First-principles data

iron atom replacing sulfur in a free-standing 2H-WS2 monolayer by rev-vdW-DF2 (remark: such values missed their lab check) => transition level ε(+/0) measured from the VBM 0.40 eV, transition level ε(+/0) measured down from the CBM 1.46 eV, position of the +1/0 defect transition level relative to E_vac -5.53 eV, transition level ε(0/-) measured from the VBM 2.09 eV, transition level ε(0/-) measured down from the CBM -0.23 eV, position of the 0/-1 defect transition level relative to E_vac -3.84 eV
3C-SiC crystal (F-43m) with 1.8×10²¹ boron atoms per cubic centimeter incorporated on 3.7% of its silicon sites, periodically doped with neutral impurities, r2SCAN cell parameters from before doping, excluding SOC by TASK on r2SCAN geometries (remark: the same calculation in HSE06 missed its lab check) => optical effective mass of holes m*_opt 0.680 m_e, unscreened plasma energy ħω_p 1.91 eV
AlMe2Cl adsorbed on α-quartz SiO2(0001) with 9.7 geminal silanols per nm², molecular adsorbate, areal density 0.70 nm⁻² by rev-vdW-DF2//r2SCAN+rVV10 (remark: the same calculation in r2SCAN+rVV10 missed its lab check) => adsorption energy relative to half a free dimethylaluminium chloride molecule, [AlMe2Cl]2 -0.50 eV
elementary step C2H4* → CH2CH* + H* over the silicon-terminated (021) facet of C49-phase TiSi2 (axis convention a < c < b) by rev-vdW-DF2 (remark: not checked against measurements) => ΔrE for separately adsorbed species -0.06 eV
ZB AlN containing 4.17% zinc and 4.17% zirconium (cation basis), no applied stress, one SQS realization with cell contents Al44Zn2Zr2N48 by r2SCAN+rVV10 => effective coordination number of nitrogen 3.9, average bond distance of N to its bonded neighbors 1.901 Å
gas-phase reaction MoF5(NHtBu) → MoF5 + NHtBu by ωB97M(2)//PBE0-D3(BJ) (remark: not checked against measurements) => BDE_298 226.6 kJ/mol
GaN(0001) having three Ga–OH and one Ga–H2O per four top-layer Ga atoms, with 8.6 Ga–OH per nm² then converted to Ga–F, reaction OH(surface) + HF(g) → F(surface) + H2O(g), 1.05 nm² surface cell by RPBE//r2SCAN+rVV10 (remark: not checked against measurements; the polar slab has an unscreened field; the starting surface has a lower form) => mean energy of reaction for building up this coverage from zero -0.30 eV, average reaction energy from 5.7 per nm² to this coverage -0.18 eV
IGZO (InGaZnO4) (P2/m), iridium-on-gallium substitution, Ga and Zn ordered in rows, charge +3, spin 1/2, about Cs symmetry, nucleus: In with 6 O at 2.12 to 2.31 Å, 3.71 Å from the atom with the most spin, mean of 2 alike by r2SCAN on HSE06 geometries (remark: the isotropic part lacks core polarization) => ¹¹⁵In isotropic hyperfine constant -33.1 MHz, anisotropic ¹¹⁵In hyperfine interaction constant b (A∥ = a + 2b) 2.36 MHz